DFT results

* Hg6S2Se3Te in P3m1, +2% biaxial strain in the (0001) plane: LDA energy relative to the unstrained cell 6.123 meV/atom, mean in-plane stress, positive in tension 1.754 GPa
* TiNbO₄ in #65: PBEsol density of states within about 0.2 eV of the Fermi level 0.566 states/eV per atom
* ordered Zr₀.₂₅Ti₀.₇₅N in #12, +3% isotropic strain within the (010) plane: PBE volume 11 Å³ per atom
* ordered Mg₀.₅Zn₀.₅Se in #115, +0.5% isotropic strain within the (100) plane: PBE lattice constant c 5.917 Å, density 4.049 g/cm³, mean distance to the nearest neighbour 2.525 Å, shortest distance from Se to its first shell of neighbours 2.503 Å, longest distance from Se to its first shell of neighbours 2.588 Å, strain normal to the (100) plane -0.385 %
* tin monocarbide in #187: LDA (remark: doubtful: it includes the strain energy of another functional's geometry) energy of formation 1.6 eV per atom
* rock-salt PbTe in Fm-3m: LDA calculated band gap 0.7 eV [experiment: band gap 0.31 eV (rock salt, 300 K)]
* GST-124, sheet, uniaxial ε = +1% along the shortest lattice translation: PBE electron affinity 4.2 eV
* HfZrN2 in P-6m2: r2SCAN (remark: doubtful) mean Fermi velocity 4.678 10⁵ m/s
* ordered Na₀.₅Li₀.₅BF₄ in #38: PBE+D3(BJ) mean electron mass 0.67 electron masses
* Ni₂Fe₂N in #123: MACE-MPA-0 (machine-learned potential) volume 10 Å³ per atom
* ordered In₀.₅Ga₀.₅AlS₃ in #164: PBEsol bulk modulus 85 GPa
* RuCo2Ni in Pmm2: PBE energy of formation 0.1 eV per atom
* Ni2Ag3Cu2Ga in Pmmm: vdW-DF-cx density of states at the Fermi level 0.309 states/eV per atom
* RuCuGa₄ in #47, -0.75% isotropic strain within the (001) plane: PBE+rVV10L density of states within about 0.2 eV of the Fermi level 0.349 states/eV per atom
* ordered Ga₀.₁₂₅Al₀.₈₇₅N in #156: LDA mean electron mass 0.33 electron masses
* ordered Ga₀.₂₅Al₀.₇₅N in #115, -3.6% (110) biaxial strain, out-of-plane dimension fixed: PBEsol (remark: without LO-TO splitting) top optical phonon 871 cm⁻¹